DFT results

amorphous SiO2 with 4.1 OH per nm², band of the symmetric C-H stretch of CH3 bonded to Si (2 modes per cell) at the reacting site after the step O-H* + SiMe3(NEt2) → O-SiMe2(NEt2)* + CH4, 1.5 nm² cell | rev-vdW-DF2 (remark: not checked against measurements; one small patch, and a learned potential made the glass; the product may have lower forms) | IR band intensity per simulation cell (electric field along the surface normal) 0.6 km/mol